{"formula": "ordered AlP0.4As0.6(100) surface", "sg": "I-4m2", "case": "7.9 Å thick film", "xc": "r²SCAN", "electron affinity χ [eV]": 4.19}
{"formula": "Tl2ClI", "sg": "Amm2", "case": "sheet, 2 layers", "xc": "rev-vdW-DF2", "remark": "doubtful", "electron affinity χ [eV]": 3.35}
{"formula": "ordered GeS0.5Se0.5", "sg": "P21/m", "case": "two-dimensional structure, 4-layer", "xc": "r²SCAN", "electron affinity χ [eV]": 3.59}
{"formula": "In3GaSe3S", "case": "sheet", "xc": "HSE", "electron affinity χ [eV]": 4.17}
{"formula": "Cd3S2Se(010) surface", "sg": "Imm2", "case": "6.3 Å thick film", "xc": "r²SCAN", "electron affinity χ [eV]": 3.97}
{"formula": "Si2CGe(100) surface", "sg": "Pmn21", "case": "8.2 Å thick film", "xc": "GGA-PBEsol", "electron affinity χ [eV]": 4.64}
{"formula": "gamma-gallium selenide", "sg": "R3m", "case": "two-dimensional structure, 1-layer-thick film", "xc": "revPBE+D3(BJ)", "electron affinity χ [eV]": 3.62, "experiment": "GaSe (phase not stated): electron affinity = 3.35 eV"}
{"formula": "WSSe", "sg": "P-3m1", "case": "two-dimensional structure, 4-layer", "xc": "PBE+D3(BJ)", "electron affinity χ [eV]": 3.59}
{"formula": "2H-gallium phosphide(11-20) surface", "case": "5.8 Å thick film", "xc": "HSE06@PBE", "electron affinity χ [eV]": 4.29, "experiment": "GaP (cubic, F-43m): electron affinity = 4 eV"}
{"formula": "Bi3SbSeTe5", "sg": "Cm", "case": "two-dimensional structure, 1-layer-thick film", "xc": "r²SCAN+rVV10", "remark": "doubtful", "electron affinity χ [eV]": 4.49}
{"formula": "CdI2-type magnesium iodide", "case": "two-dimensional structure, 3-layer", "xc": "DFT-LDA", "electron affinity χ [eV]": 3.03}
{"formula": "Sb4Ga2Se6Te3", "sg": "Cm", "case": "two-dimensional structure, 1-layer-thick film", "xc": "PBE+D3", "remark": "doubtful", "electron affinity χ [eV]": 4.07}
{"formula": "Ge3N4", "case": "(0001) film, about 8 Å thick, with As for the outermost N", "xc": "GGA-PBE", "electron affinity χ [eV]": 4.59}
{"formula": "ordered Sc0.75Ga0.25N(100) surface", "sg": "I4/mmm", "case": "6.7 Å thick film", "xc": "HSE", "electron affinity χ [eV]": 2.26}
{"formula": "ordered Ge0.5Si0.5O2(001) surface", "sg": "P21", "case": "14.1 Å thick film", "xc": "PBE0@PBE", "electron affinity χ [eV]": 4.28}
{"formula": "GeSb2S2Te2", "sg": "R3m", "case": "two-dimensional structure, 1-layer-thick film", "xc": "r²SCAN+rVV10", "remark": "doubtful", "electron affinity χ [eV]": 4.99}